DFT results

| compound | system | method | remark | energy relative to AbBcA BcAaB stacking [meV per unit cell] | spacing of the atomic planes bounding the van der Waals gap [Å] |
|---|---|---|---|---|---|
| bilayer of α-In2Se3-type Ga2S3 (fourfold side up) on α-In2Se3-type Ga2S3 (fourfold side down) in AbBcA AbCcA stacking | sites lettered from the bottom, anions in capitals | DFT (LDA) | not checked against measurements | 64.41 | 3.693 |